Computed values

With PBEsol, we obtain for tetragonal Li$_4$RuO$_4$ (I4/m, No. 87) a bulk modulus B$_0$ of 76 GPa.

Calculations on monoclinic Cu$_4$CoSi$_2$S$_7$ (C2, No. 5) with HSE06 (remark: not the ground state) yield an average of the 4 shortest interatomic distances from the Co site of 2.333 Å.

Calculations on tetragonal Pd$_4$InSn$_2$Sb (I4/mmm, No. 139) with r2SCAN yield a computed energy gap of 0.0 eV.

With r2SCAN-L, we obtain for Sr2CoSbO6 (I4/m) (remark: not the ground state) a net magnetization of 0.4 Bohr magnetons per atom.